Calculated properties

RPBE//rev-vdW-DF2 gives BH2 on acac-precovered Rh(211) (1.7 acac/nm²) (1.78 nm² cell, acac: acetylacetonate) (remark: the same calculation in rev-vdW-DF2 missed its lab check on clean surfaces; an adsorbed state may be short-lived) a formation energy relative to BH3(g) and H2(g) of -1.96 eV.